{"compound": "AlNaHg₂As₂", "space_group": "Ibam, no. 72", "method": "DFT (r2SCAN)", "calculated VBM–CBM gap [eV]": 0.0}
{"compound": "γ-gallium selenide", "space_group": "R3m, no. 160", "observed": "GaSe (phase not stated): hole mass 0.5 m_e (density-of-states, approximate value, p-type, Hall constant)", "method": "DFT (r2SCAN)", "hole effective mass mh* harmonically averaged over directions [m_e]": 0.317}
{"compound": "BaSrHfTiO6", "space_group": "P4/nmm", "system": "-0.75% biaxial strain in the (001) plane", "method": "DFT-PBE", "energy difference ΔE with respect to the unstrained lattice [meV atom⁻¹]": 1.685, "avg. in-plane stress (+ = tension) [GPa]": -2.686}
{"compound": "LiNO₃ (lithium nitrate)", "space_group": "R3m, no. 160", "method": "DFT-PBE", "calculated minimum direct band gap [eV]": 2.550}